Simulation summary

Within RPBE//rev-vdW-DF2, the reaction MoCl5* + B* → MoCl4* + BCl* on Mo(321) precovered with 16.2 B per nm² (1.11 nm² cell) (remark: it may split as it lands; the search may have missed a lower arrangement of the layer) is found to have an E_act vs. separately adsorbed reactants of 0.57 eV.

*CHC(CF₃)O + *O → *CC(CF₃)O + *OH on Rh(100) was studied in rev-vdW-DF2 (remark: this method missed its lab check), where its E_act vs. separately adsorbed reactants equals 0.85 eV.

Within optB88-vdW//rev-vdW-DF2, the reaction Ti(CH3CH(CH3)O)2* + H* → Ti(CH3CH(CH3)O)* + CH3CH(CH3)OH* on Si/Ti-terminated Ti5Si3(0001) (remark: the same calculation in rev-vdW-DF2 missed its lab check; the program warned about an electronic state) is found to have an E_act vs. separately adsorbed reactants of 3.22 eV.

Within RPBE//rev-vdW-DF2, Al(C₂H₅)* + H* → C₂H₆* + Al* on NiAl(100) (Al termination) is found to have an E_act vs. separately adsorbed reactants of 1.88 eV.

Ta(NH)Br₃* + H* → Ta(NH)Br₂* + HBr* on the N-terminated ε-TaN(10-11) surface was studied in RPBE//rev-vdW-DF2 (remark: the path's real top is probably higher; only an estimate, as no saddle converged), where its E_act vs. separately adsorbed reactants equals 1.37 eV.

Within rev-vdW-DF2, the reaction Ru(EtCp)(dmpd)* + H* → Ru(dmpd)* + EtCpH* on Ru(10-11) (EtCpH: 1-ethylcyclopentadiene, dmpd: 2,4-dimethylpentadienyl) (remark: this method missed its lab check; the path may rise further; only an estimate, as no saddle converged) is found to have an E_act vs. separately adsorbed reactants of 1.35 eV.

Within r²SCAN+rVV10//rev-vdW-DF2, the reaction Ti(N(CH3)2)2Cl2* + H* → Ti(N(CH3)2)2Cl* + HCl* on Al-terminated γ-TiAl(110) precovered with 6.6 H per nm² (surface cell area 1.37 nm²) (remark: the same calculation in rev-vdW-DF2 missed its lab check on clean surfaces' barriers; the energy of spin polarization is rev-vdW-DF2's; the layer rearranges into a lower form than its reference; the layer has a lower arrangement that the search missed; only an estimate, as no saddle converged; the slab's lower magnetic state isn't used) is found to have an E_act vs. separately adsorbed reactants of 2.21 eV.

Within rev-vdW-DF2, the reaction cyclo[CCCH2CH2CCCH2CH2]* + O* → cyclo[CCCH2CH2CCCH2CH]* + OH* on Ir(100) (remark: this method missed its lab check) is found to have an E_act vs. separately adsorbed reactants of 1.04 eV.

Within optB88-vdW//rev-vdW-DF2, the reaction Hf(NH)Br* + H* → Hf(NH)* + HBr* on Hf/N-terminated HfN(100) (remark: the same calculation in rev-vdW-DF2 missed its lab check; freeing the products takes more than this barrier; probably too high; only an estimate, as no saddle converged; a reactant or product has no intact minimum) is found to have an E_act vs. separately adsorbed reactants of 3.68 eV.

the surface reaction iPr-amd(ads) + H₂O₂(ads) → HiPr-amd(ads) + OOH(ads) on Co(0001) (HiPr-amd: N,N'-diisopropylacetamidine, iPr-amd: N,N'-diisopropylacetamidinate) was studied in rev-vdW-DF2 (remark: this method missed its lab check; the path may rise further; only an estimate, as no saddle converged; a reactant or product has no intact minimum; further bonds break past the saddle), where its E_act vs. separately adsorbed reactants equals 0.25 eV.

the reaction MoCp2* + H* → Mo(Cp)* + CpH* on Mo/N-terminated β-Mo2N(001) was studied in r²SCAN+rVV10//rev-vdW-DF2 (remark: the same calculation in rev-vdW-DF2 missed its lab check; an adsorbate's ring lies on the surface, and has nearly left its metal; a lower path, on which other bonds change too, may exist; only an estimate, as no saddle converged), where its E_act vs. separately adsorbed reactants equals 2.31 eV.

Within RPBE//rev-vdW-DF2, the MoF₅* + Si* → MoF₄* + SiF* step on Mo/Si-terminated MoSi₂(110) (tetragonal phase) (remark: a much lower path may exist) is found to have an E_act vs. separately adsorbed reactants of 1.31 eV.